DFT results

Measurements on CuInTe2 (I-42d) find a formation enthalpy of -107.1 kJ/mol, or -0.2775 eV/atom. PET-MAD-S 1.6 (machine-learned potential) predicts that rhombohedral CuInTe2 (copper indium ditelluride) (#160) has a ΔE_f of -0.33 eV per atom.
DFT (PBEsol) gives tetragonal RbCaInP2 (#115) a ΔE_f of -0.53 eV per atom.
DFT (PBE) predicts that PdCoO2 delafossite (remark: doubtful: it includes the strain energy of another functional's geometry) has a ΔE_f of -0.82 eV per atom.
DFT (PBE) predicts that NaScFe2O4 (P4/mmm) has a ΔE_f of -1.82 eV per atom.
r2SCAN meta-GGA predicts that TiPtSe4 (P2/m) (remark: doubtful: it includes the strain energy of another functional's geometry) has a ΔE_f of -0.77 eV per atom.
rVV10 predicts that orthorhombic RbKAl2Cl8 (#65) has a ΔE_f of -1.81 eV per atom.
DFT (PBE) predicts that trigonal In6P5As (#156) has a ΔE_f of -0.22 eV per atom.
rev-vdW-DF2 predicts that monoclinic AlB3N2P2 (#8) has a ΔE_f of -0.52 eV per atom.
DFT (PBEsol) gives tetragonal Sr2MnSnO6 (#87) a ΔE_f of -2.30 eV per atom.
SevenNet-l3i5 (machine-learned potential) predicts that trigonal Al2AsSb (#156) has a ΔE_f of -0.30 eV per atom.
PET-OMAD-S (machine-learned potential) predicts that laffittite (AgHgAsS3) has a ΔE_f of -0.15 eV per atom.
PBE+D3(BJ) gives tetragonal CdSnO2 (#129) a ΔE_f of -1.04 eV per atom.
DFT (PBEsol) gives monoclinic CdHgZn3Te5 (#8) a ΔE_f of -0.34 eV per atom.
DFT (PBEsol) gives orthorhombic Ga3Al2PSb4 (#44) a ΔE_f of -0.15 eV per atom.
DFT (PBE) gives A15 vanadium-gallium (#223) a ΔE_f of -0.18 eV per atom.
AM05 gives orthorhombic Ag5PdSn2 (#25) (remark: doubtful: it includes the strain energy of another functional's geometry) a ΔE_f of -0.12 eV per atom.
DFT (PBE) predicts that monoclinic SnGe6SeTe6 (#8) has a ΔE_f of -0.13 eV per atom.
When InAs (ZnS type, F-43m) is measured, the formation enthalpy is -0.299 eV/atom (298 K). PET-MAD-S 1.6 (machine-learned potential) gives WZ indium(III) arsenide a ΔE_f of -0.37 eV per atom.
DFT-LDA gives cubic Y2MnFeO6 (#225) (remark: doubtful: it includes the strain energy of another functional's geometry) a ΔE_f of -2.67 eV per atom.
r²SCAN+rVV10 gives tetragonal Cu2GeO4 (#121) (remark: doubtful: it includes the strain energy of another functional's geometry) a ΔE_f of -1.09 eV per atom.
DFT (PBE) predicts that monoclinic In3Ag5 (#6) has a ΔE_f of 0.00 eV per atom.
PET-OMat-S (machine-learned potential) gives trigonal SnZrReSe6 (#156) (remark: doubtful: it includes the strain energy of another functional's geometry) a ΔE_f of -0.51 eV per atom.
optB88-vdW predicts that trigonal GeBi3SbS7 (#156) has a ΔE_f of -0.46 eV per atom.
rVV10 gives hexagonal AgGa3 (#194) (remark: doubtful: it includes the strain energy of another functional's geometry) a ΔE_f of 0.09 eV per atom.